Computed values

RbSnAs [R3m, #160] by PBEsol+D3(BJ) => calculated lowest direct band-gap energy E_dir 0.577 eV
TiClI₃ [P6₃mc, #186], at 3 GPa by HSE06+D3 => volume 34 Å3/atom
B₂SbAs [P-4m2, #115] by r²SCAN => volume 16 Å3/atom
Al2GeSe [I-42d], +1% biaxial strain in the (001) plane by DD-RSH-CAM => calculated lowest direct band-gap energy E_dir 1.989 eV
RhPt [R-3m, #166] by DFT-LDA => formation energy from the elements 0.0 eV atom⁻¹
InGaN₂ [R-3m, #166], at 3 GPa by r²SCAN (remark: doubtful: the pseudopotential, basis or grid may have caused an error) => lowest zone-centre optic mode frequency (negative when imaginary) 146.3 1/cm
B₃As₂Sb [P3m1, #156], biaxially strained by -0.75% in the (10-10) plane by GGA-PBEsol => lowest zone-centre optic mode frequency (negative when imaginary) 97.53 1/cm, mean κ_lat (T = 300 K) 326.6 W m⁻¹ K⁻¹, in-plane (⊥ c) lattice thermal conductivity at 300 K 398.4 W m⁻¹ K⁻¹, κL along the c axis at 300 K 183.0 W m⁻¹ K⁻¹, isotopically pure lattice thermal conductivity κ_pure at 300 K, averaged over x, y and z 386.0 W m⁻¹ K⁻¹
MoGaSb [I4mm, #107] by r²SCAN => volumetric mass density 9.249 g/cm^3, mean nearest-neighbor separation 2.769 angstrom, cell length a 3.461 angstrom, unit cell dimension c 8.617 angstrom, average Ga-site bond length (10 nearest neighbors) 2.848 angstrom